Simulation summary

| Compound | Space group | System | Functional | Remark | Result |
|---|---|---|---|---|---|
| a 2-atom Au cluster on bare wurtzite ZnO(10-10) | - | unreacted with the surface | rev-vdW-DF2 | the same calculation in r2SCAN+rVV10 missed its lab check | energy of the heaped or upright form less the flat-lying form 0.73 eV |
| Si | Fd-3m | ordered alloy with As on 1 of 16 Si sites, neutral Si15As cell of symmetry F-43m, in shear on (111) along [11-2], other stresses relaxed | r²SCAN | - | ε_⊥ (normal to the slip plane) at shear strain γ = 1.4% 0.0 %; ε_⊥ (normal to the slip plane) at shear strain γ = 3.5% 0.1 %; ε_⊥ (normal to the slip plane) at shear strain γ = 7% 0.3 %; ε_⊥ (normal to the slip plane) at shear strain γ = 10.5% 0.5 %; ε_⊥ (normal to the slip plane) at shear strain γ = 14% 0.6 %; ε_⊥ (normal to the slip plane) at shear strain γ = 17.5% 0.7 % |
| AlCl3 adsorbed on the clean Cu(100) surface | - | coverage 0.99 per nm², intact | rev-vdW-DF2 | - | shortest adsorbate–surface Cl–Cu distance 2.43 Å |
| MnP-type MoAs | - | r2SCAN structure, axes b < a < c | LAK + Boltzmann transport with a constant mean free path | the same calculation in r2SCAN missed its lab check | apparent carrier concentration from the magnitude of the mean Hall coefficient at 295 K 1.65 ×10²² cm⁻³; 295 K Hall mobility per nm of MFP 1.91 cm² V⁻¹ s⁻¹ |